DFT results

r2SCAN run on orthorhombic TcSrO3 finished: effective electron mass in the b direction = 0.43 m_e, effective mass of electrons along the crystallographic c axis = 0.64 m_e, m_e* along a = 0.64 m_e
r²SCAN+rVV10 run on C13H10ClNO (space group P-1) finished: m_e* at 12° from [10−1] = 4.0 m_e, electron effective mass at 31° from the normal to the bc plane = 4.8 m_e, effective electron mass at 7° to the b* axis = 29 m_e